DFT results

Mg substituting for Bi in Ba2BiTaO6 (C2/m) (1 in 4) was studied in r2SCAN+rVV10, where its substitution energy E_sub equals -2.93 eV.